formula; system; functional; remark; ground-state QTAIM charge of Cu [e]; net Bader charge of the core-ionized copper atom, core-hole charge included [e]
pristine Cu(111); "surface Cu atom (bonded to H and 9 Cu; level with the adsorbate-free surface's top heavy atom; one of 3 alike) beside the adsorbed product of the step NH3 → NH2* + H* (NH3 dissociates at a bond to H), coverage 1.14 per nm²"; r²SCAN on r²SCAN+rVV10 geometries; the product may have lower forms; 0.07; 0.56